{"formula": "BaSnVF6", "sg": "P1", "xc": "hybrid DFT (HSE06)", "calculated direct band gap [eV]": 3.04, "calculated fundamental gap including spin–orbit effects [eV]": 2.98}
{"formula": "Ag4Au4Al", "sg": "I4/mmm", "xc": "DFT (r2SCAN)", "remark": "metallic, and in good metals electrons carry most of the heat", "B/G": 5.74, "longitudinal sound velocity [km s⁻¹]": 3.42, "transverse wave speed cT [km s⁻¹]": 1.28, "average elastic wave velocity vm [km s⁻¹]": 1.46, "Debye temperature TD [K]": 168, "minimum lattice thermal conductivity κ_min [W/(m·K)]": 0.50}
{"formula": "orthorhombic dysprosium chromite", "xc": "r²SCAN+U", "splitting between the top valence band and the next same-spin band [eV]": 0.00}
{"formula": "ZnGaAl5", "sg": "P4/mmm", "xc": "DFT (r2SCAN)", "magnitude of the Ga quadrupole coupling constant [MHz]": 2.27, "highest-frequency Ga NQR line [MHz]": 1.13}
{"formula": "CsBiUO6", "sg": "Imma", "xc": "DFT (r2SCAN)", "electron effective mass along a [m0]": 1.6, "effective electron mass in the b direction [m0]": 1.7, "me*[001] [m0]": 1.8}
{"formula": "Ni5Rh5Pt2", "sg": "C2/m", "xc": "DFT (r2SCAN)", "g(EF) [per eV per atom]": 1.02}
{"formula": "Sr2MgPd4Ga3", "sg": "P-4m2", "xc": "DFT (r2SCAN)", "hyperbolic bandwidth [eV]": 0.00, "average interband dielectric loss factor ε″ over the 800–2500 nm band": 37}
{"formula": "PuSbCl6", "sg": "R-3", "xc": "r²SCAN+rVV10", "nearest-neighbour Sb–Cl distance [Å]": 2.66, "nearest-neighbour Pu–Cl distance [Å]": 2.73}